Task: estimate the r2SCAN+D3(BJ) result for a neutral sulfur vacancy (Vac<sub>S</sub>) in BaVS<sub>2</sub>O<sub>8</sub> [R-3, no. 148] (36-atom supercell, referenced to the pure elements).
Answer: defect formation energy 1.87 eV

Task: estimate the r2SCAN result for a neutral native sulfur interstitial (S<sub>i</sub>) in Cd<sub>6</sub>S<sub>5</sub>Se [Cm, no. 8] (24-atom supercell, referenced to the pure elements).
Answer: defect formation energy 1.46 eV

Q: What does PBEsol+D3 give for a neutral aluminum-on-lithium antisite (Al<sub>Li</sub>) in ordered LiIn<sub>0.5</sub>Al<sub>0.5</sub>Se<sub>2</sub> [I-42m, no. 121] (40-atom supercell, referenced to the pure elements) (remark: doubtful: it includes the strain energy of another functional's geometry)?
A: The defect formation energy is 2.66 eV.

Task: estimate the r2SCAN result for a neutral native boron interstitial (B<sub>i</sub>) in BaB<sub>6</sub> [Pm-3m, no. 221] (supercell size: 28 atoms, chemical potential limit: B-rich) (remark: doubtful: it includes the strain energy of another functional's geometry).
Answer: defect formation energy 4.25 eV